DFT results

With r²SCAN, we obtain for an O atom (bonded to 1 In and 2 Ga; 3.42 Å from the defect) at an O vacancy holding two H (charge 0; as two H on metals; the missing O was bonded to 2 Ga and 1 Zn; nearest metals Zn at 1.7 Å, Ga at 2.0 Å, Ga at 2.7 Å, Zn at 2.8 Å and Zn at 3.5 Å) in amorphous InGaZnO4 of low density (5.24 g/cm³) (remark: not checked against measurements; a learned potential made the glass; includes a lasting rearrangement of the glass; with the core hole its sign may differ) an initial-state chemical shift of the O 1s binding energy from its mean in the defect-free film of 0.59 eV and a change in the atom's initial-state O 1s binding energy on introducing the defect of 0.11 eV.